DFT results

Q: What does HSE06 give for molybdenum replacing silicon (Mo_Si) in 4H-silicon carbide (P6_3mc) (4H polytype, charge +1, spin 1/2, on the quasi-cubic site of Si, about Cs symmetry, nucleus: C with 3 Si at 1.89 to 1.91 Å and 1 Mo at 2.01 Å, 2.01 Å from the atom with the most spin)?
A: The isotropic ¹³C hyperfine coupling constant is -15.4 MHz, the dipolar ¹³C hyperfine coupling constant T (A∥ = a_iso + 2T) is 1.94 MHz, the site spin magnetisation (Voronoi-cell integration) is 0.018 electrons, the atomic s spin population ρs (PAW sphere) is -0.002 electrons and the integrated p spin density inside the atomic PAW sphere is -0.007 electrons.

Task: estimate the HSE06 result for the complex formed by a germanium substitutional and a vacancy (Ge_C–V_C) in diamond (carbon) (charge +1, spin 1/2, about C2h symmetry, nucleus: C with 3 C at 1.51 to 1.52 Å and 1 Ge at 2.04 Å, 2.76 Å from the atom with the most spin, mean of 4 alike).
Answer: isotropic ¹³C hyperfine coupling constant 25.4 MHz, dipolar ¹³C hyperfine coupling constant T (A∥ = a_iso + 2T) 8.87 MHz, site spin magnetisation (Voronoi-cell integration) 0.073 electrons, atomic s spin population ρs (PAW sphere) 0.005 electrons and integrated p spin density inside the atomic PAW sphere 0.047 electrons